DFT results

formula; space group; functional; weighted mobility of holes [cm²/Vs]; μ_p in the basal plane of a uniaxial (tetragonal, trigonal or hexagonal) crystal [cm²/Vs]
chalcopyrite CuAlS2; I-42d; PBEsol, with HSE06's band energies; 74; 46
wurtzite BeO; #186; PBEsol, with HSE06's band energies; 270; 56